With HSE06, we obtain for RbSrGa(PO4)2 [C222] a computed smallest direct gap of 5.95 eV.
With r2SCAN+rVV10, we obtain for Li3Ba2AgTe4 [#164] an E_f of -1.37 eV per atom.
With HSEsol, we obtain for Ag8Mg3PdSi4Se16 [P-4m2] an E_f of -0.52 eV per atom.
Calculations on GdAg24InAl6F48 [P-1] with r2SCANh (remark: the magnetic order is undecided) yield a maximum local magnetic moment of 6.84 Bohr magnetons and a magnetic polarization J of 0.08 T.
Calculations on TiO2 [P-31m] with HSE06 yield a computed smallest direct gap of 3.45 eV. Experimentally, TiO2 (anatase, I41/amd) has a smallest direct gap of 3.5 eV.
With r2SCAN+rVV10, we obtain for Ca3Te2Se [#194] a computed energy gap of 2.00 eV.
With r2SCAN, we obtain for the (131) surface of Sc4TaC4 [C2/m] a surface energy per unit area of 1.70 J m⁻².
With HSE06, we obtain for Mg4NiO6 [#12] (spin-paired calculation) an atomic volume of 9.6 Å3/atom.
Calculations on Sc3Ir [#62] with r2SCAN yield an E_f of -0.67 eV per atom.
Calculations on CsTa2O5F [#92] with r2SCAN yield a modulus of rigidity (G) of 67 GPa and a Young's modulus of 160 GPa.
With r2SCAN+U, we obtain for Mg3W2O10 [#15] a maximum local magnetic moment of 0.81 Bohr magnetons, a magnetic polarization J of 0.00 T and a lowest energy among non-FM spin configurations, referenced to FM of -1 meV per magnetic atom.
Calculations on Cs2PbO3 [Cmcm] with HSEsol yield an atomic volume of 21.6 Å3/atom.